With r2SCAN+rVV10, we obtain for CdAlSbPo (R3m) a distance to the next valence band of 0.00 eV. With r2SCAN+rVV10, we obtain for KScGeCl6 (P-31c) a distance to the next valence band of 0.00 eV. Calculations on triclinic C20H10La2O18 (No. 2) with r2SCAN+rVV10 yield a distance to the next valence band of 0.19 eV. With r2SCAN meta-GGA, we obtain for triclinic N3 Sr2 W1 (No. 2) a distance to the next valence band of 1.58 eV. Calculations on cubic ordered Cu3Ta0.5Nb0.5Se4 (No. 216) with r2SCAN meta-GGA yield a distance to the next valence band of 0.00 eV. Calculations on orthorhombic Ba1 Ca1 Sb2 Zn1 (No. 36) with r2SCAN+rVV10 yield a distance to the next valence band of 0.01 eV. Calculations on monoclinic F6 Na3 Rh1 (No. 14) with r2SCAN meta-GGA yield a distance to the next valence band of 0.00 eV. With r2SCAN+rVV10, we obtain for C16H18Se2 (P-1) a distance to the next valence band of 0.15 eV. With r2SCAN+rVV10, we obtain for K2TlAs (P21/m) a distance to the next valence band of 0.11 eV. Calculations on RbTlHg2Se4 (I222) with r2SCAN+rVV10 yield a distance to the next valence band of 0.09 eV. Calculations on trigonal Al2 Br8 Cs1 Cu1 (No. 147) with r2SCAN+rVV10 yield a distance to the next valence band of 0.00 eV. With r2SCAN meta-GGA, we obtain for BaSn(AsO4)2 (P-3) a distance to the next valence band of 0.00 eV.